{"formula": "Ag2CuAsO4", "sg": "P1", "case": "H substituting for O (site 3 of 4), 1 in 16", "xc": "HSE06", "remark": "doubtful", "calculated widest gap near the Fermi level [eV]": 1.548}
{"formula": "Cd4CsP3", "sg": "P4/mmm", "case": "neutral H at an interstitial site, 32-atom cell", "xc": "rSCAN", "calculated widest gap near the Fermi level [eV]": 0.817, "calculated gap between filled and empty levels [eV]": 0.000}